## glassy InGaZnO₄, O atom (bonded to 2 In, 1 Ga and 1 Zn at 1.89 to 2.29 Å), melt-quench model no. 7, without defects
HSE06 on r2SCAN geometries results
remark: such values missed their lab check; a learned potential made the glass
¹⁷O quadrupole coupling C_Q (eQV_zz/h): 2.98 MHz

## amorphous In-Ga-Zn oxide (In:Ga:Zn = 1:1:4), O atom (bonded to 3 In and 1 Zn; 3.50 Å from the defect) at interstitial H (charge -1; as H on metal; nearest metals Zn at 1.7 Å, In at 2.0 Å, Zn at 2.4 Å, Zn at 3.1 Å and Ga at 3.3 Å)
r²SCAN results
remark: such values missed their lab check; a learned potential made the glass; usually not the lowest form at this charge
¹⁷O quadrupole coupling C_Q (eQV_zz/h): 2.41 MHz
asymmetry parameter η of the electric field gradient tensor: 0.58

## amorphous indium gallium zinc oxide with an atomic ratio of In:Ga:Zn = 4:2:3, O atom (bonded to 1 In, 1 Ga and 1 Zn at 1.82 to 2.09 Å), melt-quench model no. 4, without defects
r²SCAN results
remark: such values missed their lab check; a learned potential made the glass
¹⁷O quadrupole coupling C_Q (eQV_zz/h): 5.43 MHz
asymmetry parameter η of the electric field gradient tensor: 0.68

## amorphous In-Zn-O with In:Zn = 2:1, O atom (bonded to 2 In and 1 Zn at 1.99 to 2.18 Å), melt-quench model no. 1, without defects
r²SCAN results
remark: such values missed their lab check; a learned potential made the glass
¹⁷O quadrupole coupling C_Q (eQV_zz/h): -3.47 MHz
asymmetry parameter η of the electric field gradient tensor: 0.61